SevenNet-l3i5 (machine-learned potential) predicts that monoclinic PtPd6Au2 (space group #12) has a volume of 16.0 Å³/atom.